Simulation summary

## Mg1 O9 V4 (space group P4/n, No. 85)
r²SCAN+U results
density-of-states mass of conduction electrons: 11 mₑ
N_c at 300 K: 9e+20 per cm³
splitting between the lowest CB and the next like-spin CB: 0.07 eV
effective mass of holes: 22 mₑ
hole density-of-states effective mass: 23 mₑ
N_v at 300 K: 2.8e+21 per cm³